formula  functional  remark  energy of reaction with all species adsorbed separately [eV]
elementary step Ru(PF3)5* + * → Ru(PF3)4* + PF3* on Ru(0001)  RPBE//rev-vdW-DF2  this method puts whole depositions too far uphill  -1.14